First-principles data

According to PET-OMat-S (machine-learned potential), CaMgGe2P4 in I-4 (remark: without LO-TO splitting) has a highest zone-center phonon of 378 cm-1.